cubic Y2O3 in Ia-3, Ca migration by the interstitial mechanism, path: the lowest for long-range travel, charge +2
functional: DFT-r2SCAN
remark: a rival form or path lies close; it may have changed its form; not checked against measurements
migration barrier at +2% biaxial strain in the (001) plane in the most favourable orientation: 1.188 eV

zinc-blende ZnS in F-43m, no. 216, interstitial Cl (Cl(i)) diffusion, path: the lowest for long-range travel, charge -1
functional: DFT-r2SCAN
remark: it may have changed its form; not checked against measurements
migration barrier at +2% biaxial strain in the (001) plane in the most favourable orientation: 0.404 eV